{"compound": "β-Si3N4", "space_group": "P63/m", "system": "Hf–C complex (HfSi–CSi), charge -3, C1 symmetry, local vibrational mode: the highest of 2 found about its light atoms, mainly a stretch of N-C", "method": "HSE06 at r2SCAN's lattice", "remark": "the defect has a further local mode, which wasn't calculated", "harmonic wavenumber ν̃ [1/cm]": 1279}
{"compound": "clean, 2×1-reconstructed (001) face of silicon", "system": "band of the Si-Si stretch of SiH2 bonded to two Si (mixed with the motion of the slab's own bonds; the higher in wavenumber of 2 such; one mode per cell) at the reacting site after the step SiH2(g) → SiH2* (at the two atoms of one dimer (bare Si and bare Si)), 2.4 nm² cell", "method": "r2SCAN+rVV10", "remark": "the product may have lower forms", "band position (harmonic approximation) [1/cm]": 515, "harmonic frequency with H replaced by D [1/cm]": 504}
{"compound": "amorphous SiO2 with a surface OH density of 4.1 nm⁻²", "system": "band of the O-C stretch of CH3 bonded to O (mixed with the skeletal bend at Si bonded to C and three O; Si-O stretch of O bonded to C and Si; the higher in wavenumber of 2 such; one mode per cell) at the reacting site after the step O-H* + SiPh(OMe)3 → O-SiPh(OMe)2* + MeOH, 1.5 nm² cell", "method": "PBEsol", "remark": "such values missed their lab check in r2SCAN+rVV10; one small patch, and a learned potential made the glass; the product may have lower forms", "band position (harmonic approximation) [1/cm]": 1101}